Computed values

Compound, Space group, Theory, Result
monoclinic Hf₂ZrSSe₃Te₂, Cm, r2SCAN+D3(BJ), average distance from Hf to its 6 nearest neighbors 2.707 Å; average distance from Zr to its 6 nearest neighbors 2.753 Å
orthorhombic ordered Hf₀.₂₅Ti₀.₇₅C, Cmce, r²SCAN, average distance from Hf to its 6 nearest neighbors 2.280 Å
orthorhombic Sr₄HfTiO₈, Cmmm, HSE06, average distance from Hf to its 6 nearest neighbors 2.049 Å
monoclinic Ba₂HfZr₂O₈, C2/m, r²SCAN, average distance from Hf to its 6 nearest neighbors 2.083 Å; average distance from Zr to its 6 nearest neighbors 2.132 Å